Cd(10-10) grown on KTaO3(110) | r2SCAN+rVV10 (remark: this method failed a lab check: work of separation) | work of separation: 0.629 J/m²
Ge(111) grown on trigonal Pr2O3(01-11), fit 2 | r2SCAN+rVV10 | work of separation: 1.57 J/m² | shortest distance across: 1.86 Å | interface dipole: 2.13 eV
ZrH2(101) grown on CdF2(110), fit 3 | r2SCAN+rVV10 (remark: this method failed a lab check: work of separation) | work of separation: 1.76 J/m²
VN(100) grown on LiF(100) | r2SCAN+rVV10 (remark: this method failed a lab check: work of separation) | work of separation: 1.14 J/m²
tetragonal GeO2(110) grown on monoclinic Ga2O3(100) | r2SCAN+rVV10 | work of separation: 0.633 J/m² | shortest distance across: 2.09 Å | interface dipole: -0.991 eV
Imma Zn2SnO4(010) [spinel (110)] on P3121 Te(10-10) | r2SCAN+rVV10 | work of separation: 0.807 J/m² | shortest distance across: 2.15 Å | interface dipole: -0.0199 eV
W(110) on Si-ended Ti3SiC2(0001) (312 MAX structure) | r2SCAN+rVV10 | work of separation: 4.77 J/m² | work of adhesion (at most twice the metal's surface energy): 4.77 J/m² | contact angle: 77.3 degrees | spacing: 2.04 Å
RuO2(110) grown on CoSi2(110) | r2SCAN+rVV10 | work of separation: 2.75 J/m² | shortest distance across: 1.72 Å | contact potential: 0.479 eV
KCl(100) grown on KN3(001) | r2SCAN+rVV10 | work of separation: 0.285 J/m² | shortest distance across: 2.83 Å | interface dipole: -0.547 eV
LiO(10-12) grown on PbSe(100) | r2SCAN+rVV10 | work of separation: 0.709 J/m² | shortest distance across: 2.46 Å | interface dipole: -0.365 eV
BaTe(100) grown on RbLaO2(10-11), fit 2 | r2SCAN+rVV10 | work of separation: 0.452 J/m² | shortest distance across: 2.56 Å | interface dipole: 2.04 eV
W(110)/anti-CdI2-type Ta2C(01−11) interface | r2SCAN+rVV10 | work of separation: 4.88 J/m² | work of adhesion (at most twice the metal's surface energy): 4.88 J/m² | contact angle: 75.6 degrees | spacing: 2.01 Å
SrF2(111) grown on AlNbO4(001) | r2SCAN+rVV10 | work of separation: 0.713 J/m² | shortest distance across: 1.84 Å | interface dipole: -0.903 eV
cubic ZnS(110) grown on La2Hf2O7(110) | r2SCAN+rVV10 | work of separation: 0.781 J/m² | shortest distance across: 1.97 Å | interface dipole: 1.51 eV
KMgF3(100) grown on cubic LaAlO3(110) | r2SCAN+rVV10 | work of separation: 0.846 J/m² | shortest distance across: 2.09 Å | interface dipole: -0.293 eV
P63/mmc MoS2(0001) on P63mc ZnO(0001)A | r2SCAN+rVV10 | work of separation: 0.626 J/m² | shortest distance across: 2.60 Å | interface dipole: -0.287 eV
Fm-3m Li2S(110) on R3m BaTiO3(11-20), fit 2 | r2SCAN+rVV10 | work of separation: 1.06 J/m² | shortest distance across: 1.82 Å | interface dipole: 0.243 eV
MgF2(110) grown on BaCeO3(010) | r2SCAN+rVV10 | work of separation: 1.08 J/m² | shortest distance across: 2.10 Å | interface dipole: 2.87 eV
Cmce Ga(111) on P42/nmc ZrO2(100) | r2SCAN+rVV10 (remark: this method failed a lab check: work of separation) | work of separation: 1.05 J/m²
MgGeO3(110) grown on In2Ge2O7(010) | r2SCAN+rVV10 | work of separation: 1.14 J/m² | shortest distance across: 2.06 Å | interface dipole: -0.422 eV
tetragonal PbTiO3(100) grown on InGaAs2(100) [zincblende (110)] | r2SCAN+rVV10 | work of separation: 0.698 J/m² | shortest distance across: 2.22 Å | interface dipole: -0.306 eV
La2Hf2O7(110) grown on Cu2SnS3(010) | r2SCAN+rVV10 | work of separation: 0.941 J/m² | shortest distance across: 2.00 Å | interface dipole: -1.08 eV
Sb(0001)/rock salt-type NbN(001) interface | r2SCAN+rVV10 | work of separation: 0.920 J/m² | work of adhesion (at most twice the metal's surface energy): 0.601 J/m² | contact angle: 0 degrees | spacing: 2.74 Å
Ta2C(10-10) grown on InN(10-10), fit 2 | r2SCAN+rVV10 (remark: this method failed a lab check: work of separation) | work of separation: 4.45 J/m²